First-principles data

## initially clean β-Si3N4(10-10) with 2.3 N/nm² replaced by F (3 F per N), reaction N(surface) + 3/2 F2(g) → 3 F(surface) + 1/2 N2(g), cell area 1.32 nm²
r2SCAN+rVV10 results
remark: not checked against measurements; a rebuilt layer, which a real surface needn't reach
mean energy of reaction for building up this coverage from zero: -15.05 eV

## initially clean Pt(111) after adsorption of 15.0 Cl atoms per nm², reaction Cl(g) → Cl(surface), cell area 0.80 nm²
rev-vdW-DF2//r2SCAN+rVV10 results
remark: r2SCAN+rVV10 missed its lab check; a rebuilt layer, which a real surface needn't reach; r2SCAN+rVV10's magnetism here may be an artefact
mean energy of reaction for building up this coverage from zero: -2.41 eV

## initially clean W(110) after adsorption of 1.2 O atoms per nm², reaction 1/2 O2(g) → O(surface), cell area 0.85 nm²
rev-vdW-DF2//r2SCAN+rVV10 results
remark: r2SCAN+rVV10 missed its lab check
mean energy of reaction for building up this coverage from zero: -4.31 eV

## bare anatase TiO2(101) after chlorine-for-oxygen substitution (0.9 O nm⁻² replaced, Cl:O exchange ratio 2:1), reaction O(surface) + Cl2(g) → 2 Cl(surface) + 1/2 O2(g), cell area 1.16 nm²
RPBE//r2SCAN+rVV10 results
remark: not checked against measurements
mean energy of reaction for building up this coverage from zero: 0.17 eV

## initially clean Cu(111) after adsorption of 27.3 H atoms per nm², reaction 1/2 H2(g) → H(surface), cell area 0.66 nm²
r2SCAN+rVV10 results
remark: this method missed its lab check; a rebuilt layer, which a real surface needn't reach
mean energy of reaction for building up this coverage from zero: -0.03 eV
mean differential reaction energy over the coverage step from 18.2 per nm² to this coverage: 0.38 eV

## initially bare NiSi(010) surface (Pnma, shortest axis b) at an adsorbed F coverage of 10.6 nm⁻², reaction 1/2 F2(g) → F(surface), cell area 1.13 nm²
RPBE//r2SCAN+rVV10 results
remark: not checked against measurements; a rebuilt layer, which a real surface needn't reach; the starting surface has a lower form
mean energy of reaction for building up this coverage from zero: -3.68 eV
mean differential reaction energy over the coverage step from 7.1 per nm² to this coverage: -3.39 eV

## bare GaAs(110) following chlorine adsorption, 5.9 × 10¹⁴ cm⁻² Cl added, reaction HCl(g) → Cl(surface) + 1/2 H2(g), cell area 1.35 nm²
HSE06//r2SCAN+rVV10 results
remark: r2SCAN+rVV10 missed its lab check on metals; a rebuilt layer, which a real surface needn't reach
mean energy of reaction for building up this coverage from zero: -0.79 eV

## initially clean monoclinic HfO2(-111) with 6.9 O per nm² each replaced by 2 Br, reaction O(surface) + 2 HBr(g) → 2 Br(surface) + H2O(g), cell area 1.31 nm²
(RPA+rSE)@PBEsol//r2SCAN+rVV10 results
remark: not checked against measurements; a rebuilt layer, which a real surface needn't reach; rSE may overbind here
mean energy of reaction for building up this coverage from zero: -0.51 eV

## initially clean Mo(100) after adsorption of 2.5 Cl atoms per nm², reaction HCl(g) → Cl(surface) + 1/2 H2(g), cell area 0.79 nm²
r2SCAN+rVV10 results
remark: this method missed its lab check; r2SCAN+rVV10's magnetism here may be an artefact
mean energy of reaction for building up this coverage from zero: -2.52 eV

## germanium (111), monolayer hydrogen-terminated (one H per top Ge atom), after 7.2 H per nm² are replaced by iodine, reaction H(surface) + 1/2 I2(g) → I(surface) + 1/2 H2(g), cell area 1.25 nm²
rev-vdW-DF2//r2SCAN+rVV10 results
remark: r2SCAN+rVV10 missed its lab check on metals
mean energy of reaction for building up this coverage from zero: -0.84 eV

## initially clean Ru(0001) after adsorption of 23.8 F atoms per nm², reaction F(g) → F(surface), cell area 0.76 nm²
rev-vdW-DF2//r2SCAN+rVV10 results
remark: r2SCAN+rVV10 missed its lab check; a rebuilt layer, which a real surface needn't reach
mean energy of reaction for building up this coverage from zero: -3.63 eV

## OH-terminated a-SiO2 (rearranged) after substitution of F for 2.8 OH per nm², reaction OH(surface) + 1/2 F2(g) → F(surface) + 1/2 O2(g) + 1/2 H2(g), cell area 1.45 nm²
RPBE//r2SCAN+rVV10 results
remark: not checked against measurements; one patch of a glass that a learned potential made
mean energy of reaction for building up this coverage from zero: -0.74 eV

## initially clean Pd(110) after adsorption of 1.2 Cl atoms per nm², reaction 1/2 Cl2(g) → Cl(surface), cell area 0.86 nm²
RPBE//r2SCAN+rVV10 results
remark: r2SCAN+rVV10 missed its lab check; its electronic state is in doubt; r2SCAN+rVV10's magnetism here may be an artefact
mean energy of reaction for building up this coverage from zero: -1.54 eV

## initially clean Al(111) after adsorption of 4.8 N atoms per nm², reaction 1/2 N2(g) → N(surface), cell area 0.83 nm²
RPBE//r2SCAN+rVV10 results
remark: r2SCAN+rVV10 missed its lab check; a rebuilt layer, which a real surface needn't reach
mean energy of reaction for building up this coverage from zero: -0.98 eV
mean differential reaction energy over the coverage step from 3.6 per nm² to this coverage: -0.81 eV

## initially bare Si0.5Ge0.5(100), with buckled dimers (p(2×2)), after adsorbing 1.6 F per nm², reaction HF(g) → F(surface) + 1/2 H2(g), 1.23 nm² cell
rev-vdW-DF2//r2SCAN+rVV10 results
remark: r2SCAN+rVV10 missed its lab check on metals; one random arrangement of the alloy
mean energy of reaction for building up this coverage from zero: -1.62 eV

## bare AlN(10-10) following chlorine adsorption, 8.6 × 10¹⁴ cm⁻² Cl added, reaction 1/2 Cl2(g) → Cl(surface), cell area 0.93 nm²
HSE06//r2SCAN+rVV10 results
remark: not checked against measurements; a rebuilt layer, which a real surface needn't reach
mean energy of reaction for building up this coverage from zero: -1.40 eV
mean differential reaction energy over the coverage step from 6.5 per nm² to this coverage: 0.75 eV